Calculated properties

Formula, Symmetry, Case, Theory, Remark, Result
O3PdS, "P2_1/m, no. 11", conduction-band electrons, HSE06 + SOC, -, thermopower at 300 K for a doping level of 1e+18 cm⁻³ -539 μV K⁻¹; thermopower at 300 K for a doping level of 1e+19 cm⁻³ -341 μV K⁻¹; thermopower at 300 K for a doping level of 1e+20 cm⁻³ -151 μV K⁻¹; thermopower at 300 K for a doping level of 1e+21 cm⁻³ -30 μV K⁻¹
BaH3N3NaO6P3, "C2/m, no. 12", -, r2SCAN, -, heat capacity per unit mass at constant volume and 298 K 0.622 J/(g K)
N2O11Zr7, "P1, no. 1", -, r2SCAN, -, "refractive index n for polarisation along θ = 64° from z, φ = −66° from x 2.344; refractive index n for polarisation along θ = 46° from z, φ = 52° from x 2.350; refractive index n for polarisation along θ = 55° from z, φ = −175° from x 2.367"
marcasite-type As2Ni, -, -, r2SCAN, -, relative change in cell parameter a (%) for a relative volume change of 1% 0.34; percentage b-axis strain at 1% volumetric strain 0.30; % change in c per 1% change in cell volume 0.36
emplectite (BiCuS2), -, conduction-band electrons, HSE06 + SOC, -, thermopower at 300 K for a doping level of 1e+18 cm⁻³ -532 μV K⁻¹; thermopower at 300 K for a doping level of 1e+19 cm⁻³ -339 μV K⁻¹; thermopower at 300 K for a doping level of 1e+20 cm⁻³ -184 μV K⁻¹; thermopower at 300 K for a doping level of 1e+21 cm⁻³ -86 μV K⁻¹
Ca3LaP3, "P2_13, no. 198", -, r2SCAN, -, formation energy from the elements -1.48 eV atom⁻¹
SrCa5Se6, C2/m, at 600 K, r2SCAN+rVV10, -, intragranular κ_lat along the a axis (grain size 100 nm) 3.2 W m-1 K-1; lattice thermal conductivity along the b axis within a single 100 nm grain 2.9 W m-1 K-1; κ_L ∥ c (within one 100 nm grain) 3.2 W m-1 K-1
Ag2TeS, Cmc21, holes, r2SCAN + SOC, "The undoped crystal's own electrons and holes change the coefficient by 10 μV/K or more up to 10²⁰ per cm³ at 300 K, up to 10²⁰ at 600 K and up to 10²¹ at 900 K, and the second set's often at heavier doping and lower temperature too. Those values, of which some even have their sign reversed, hang on the overlap, and on giving electrons and holes the same relaxation time. r2SCAN can close a real gap. HSE06 gives these bands no gap", thermopower at 600 K for a doping level of 1e+18 cm⁻³ -30 μV K⁻¹; thermopower at 600 K for a doping level of 1e+19 cm⁻³ -29 μV K⁻¹; thermopower at 600 K for a doping level of 1e+20 cm⁻³ -27 μV K⁻¹; thermopower at 600 K for a doping level of 1e+21 cm⁻³ 24 μV K⁻¹
BaCuO7Te2, "Ama2, no. 40", -, r2SCAN, -, average second-order on-site IFC of Ba atoms 88 N/m; average second-order on-site IFC of Cu atoms 210 N/m; average second-order on-site IFC of Te atoms 553 N/m; average second-order on-site IFC of O atoms 211 N/m
epsilon-Ag2O11V4, -, -, HSE06 + SOC, -, "intrinsic conductivity per unit relaxation time (σ/τ) along the best-conducting principal axis at T = 900 K 0.00033 ×10¹⁸ per Ω m s; electrical conductivity divided by relaxation time (undoped, second-best conducting axis, 900 K) 4e-05 ×10¹⁸ per Ω m s; lowest principal conductivity over scattering time at 900 K without doping 1.8e-05 ×10¹⁸ per Ω m s"
Cu3S2Se2V, "Cmm2, no. 35", hole transport, r2SCAN + SOC, "The undoped crystal's own electrons and holes change the coefficient by 10 μV/K or more up to 10¹⁸ per cm³ at 900 K, and the second set's often at heavier doping and lower temperature too. Those values hang on the gap, and on giving electrons and holes the same relaxation time. r2SCAN usually makes a gap too narrow. HSE06 gives these bands a gap of 1.77 eV", thermopower at 900 K for a doping level of 1e+18 cm⁻³ 578 μV K⁻¹; thermopower at 900 K for a doping level of 1e+19 cm⁻³ 528 μV K⁻¹; thermopower at 900 K for a doping level of 1e+20 cm⁻³ 336 μV K⁻¹; thermopower at 900 K for a doping level of 1e+21 cm⁻³ 154 μV K⁻¹
AuMgO2, "Cmmm, no. 65", temperature: 600 K, r2SCAN, -, phononic part of the thermal conductivity 6.6 W m-1 K-1; κ_L (isotopically pure) 6.6 W m-1 K-1; κ_L at 100 nm grain size 4.8 W m-1 K-1; lattice thermal diffusivity (D_lat) 2.0 mm²/s; C_V 3.24 MJ/(m³ K); heat-capacity-weighted anharmonic phonon linewidth as a percentage of frequency 6.6